Simulation summary

## holmium manganite (Pnma), for T = 600 K
r2SCAN+U results
median free path ℓ of the phonons that carry heat: 12 nm
median vg of heat-carrying phonons: 2.7 km/s
median phonon scattering time for heat-carrying modes: 3.9 ps

## Cr5ZnSe8 (F-43m), for T = 300 K
r2SCAN meta-GGA results
median free path ℓ of the phonons that carry heat: 71 nm
median vg of heat-carrying phonons: 2.4 km/s
median phonon scattering time for heat-carrying modes: 21 ps

## PbCrO4B (Pnma), for T = 600 K
r2SCAN+U results
median free path ℓ of the phonons that carry heat: 35 nm
median vg of heat-carrying phonons: 2.4 km/s
median phonon scattering time for heat-carrying modes: 15 ps

## NiSiTe (Pca2_1), for T = 300 K
r2SCAN meta-GGA results
median free path ℓ of the phonons that carry heat: 70 nm
median vg of heat-carrying phonons: 2.8 km/s
median phonon scattering time for heat-carrying modes: 21 ps

## MgSrO2 (Pnma), for T = 300 K
r2SCAN meta-GGA results
median free path ℓ of the phonons that carry heat: 22 nm
median vg of heat-carrying phonons: 3.3 km/s
median phonon scattering time for heat-carrying modes: 6.3 ps

## Zr5Sb3S (P6_3/mcm), for T = 300 K
r2SCAN meta-GGA results
median free path ℓ of the phonons that carry heat: 15 nm
median vg of heat-carrying phonons: 2.2 km/s
median phonon scattering time for heat-carrying modes: 7.3 ps

## ordered W0.75Mo0.25Te1.5Se0.5 (P-6m2), for T = 600 K
r2SCAN+rVV10 results
median free path ℓ of the phonons that carry heat: 65 nm
median vg of heat-carrying phonons: 2.3 km/s
median phonon scattering time for heat-carrying modes: 24 ps

## CuAu-type PtNi, for T = 300 K
r2SCAN meta-GGA results
median free path ℓ of the phonons that carry heat: 13 nm
median vg of heat-carrying phonons: 2.1 km/s
median phonon scattering time for heat-carrying modes: 6.1 ps